First-principles data

At the HSE06+D3 level, TeP2O6F2 (space group P-3, No. 147) (biaxial ε_∥ = -0.5%, (0001) plane) shows an a-axis lattice constant of 5.187 Å, a lattice constant c of 6.850 Å, a ρ_calc of 3.366 g/cc, an average distance from each atom to its closest neighbor of 1.574 Å, a shortest Te nearest-neighbour distance of 2.135 Å and a longest Te bond length in the first coordination shell of 2.135 Å.